Calculated properties

| Compound | Symmetry | Case | Method | Remark | Result |
|---|---|---|---|---|---|
| Ca₂Zn₃S₄Se | No. 119 | - | r2SCAN | - | formation energy -1.36 eV/atom |
| Cd₂HgZnS₄ | No. 160 | ε_[11̄00] = +1%, uniaxial | r2SCAN | - | energy relative to the unstrained cell 0.391 meV/atom; uniaxial stress, positive in tension 0.524 GPa |
| ScRh₃B₂ | No. 191 | - | PET-OMat-S (machine-learned potential) | - | volume 12.7 Å³/atom |
| Ta₃W₂Ru | No. 123 | - | r2SCAN | without LO-TO splitting | highest zone-center phonon 221 cm-1 |
| Li₂SrPbP₂ | No. 164 | - | TASK | - | theoretical smallest direct gap 1.720 eV |
| ScVB₄ | No. 71 | - | LDA | doubtful: it includes the strain energy of another functional's geometry | formation energy -0.87 eV/atom |
| L12 TiIr3 | Pm-3m | - | rSCAN | - | theoretical band gap 0.00 eV |
| RbPtO₆I | No. 149 | - | PBEsol | - | static dielectric constant 7.3 |